DFT results

| Compound | Space group | System | Functional | Result |
|---|---|---|---|---|
| InGe2SbS5 | - | 2D slab | AM05 | electron effective mass m* 0.22 m0 |
| intermetallic AgCuAl6 | P4/mmm | +0.8% (001) biaxial strain | DFT-LDA | cell volume per atom 15.4 Å3/atom |